Task: estimate the HSE06 hybrid DFT result for ordered Cd$_{0.375}$Hg$_{0.625}$S$_{0.875}$Se$_{0.125}$ in No. 156.
Answer: calculated smallest direct gap 0.362 eV

Task: estimate the GGA-PBEsol result for ordered Ge$_{0.4}$Si$_{0.6}$ in No. 74.
Answer: calculated smallest direct gap 0.294 eV

Task: estimate the HSE06 hybrid DFT result for ordered In$_{0.6}$Al$_{0.4}$P$_{0.6}$As$_{0.4}$ in No. 160 (at 4 GPa).
Answer: calculated smallest direct gap 1.754 eV

Task: estimate the mBJ result for pyrite-type PbO$_{2}$ (+1% biaxial strain in the (001) plane) (remark: doubtful: the gap is so narrow that the bands may be crossed or inverted).
Answer: calculated smallest direct gap 0.115 eV

Q: What does rev-vdW-DF2 give for GaAlSe$_{3}$ in No. 36 (+2.4% biaxial strain in the (010) plane)?
A: The calculated smallest direct gap is 1.168 eV.

Task: estimate the LC-ωPBE result for SrCd$_{2}$H$_{6}$ in No. 12.
Answer: calculated smallest direct gap 7.526 eV

Q: What does HSE06 hybrid DFT give for Hg3Zn3Se4Te2 in Cm (+1.6% biaxial strain in the (100) plane)?
A: The calculated smallest direct gap is 0.674 eV, the energy relative to the unstrained cell is 3.060 meV/atom and the mean in-plane stress, positive in tension is 1.151 GPa.

Task: estimate the evGW0@r2SCAN result for C18H14O2Se2 in P-1 (-1.5% biaxial strain in the (010) plane).
Answer: calculated smallest direct gap 2.384 eV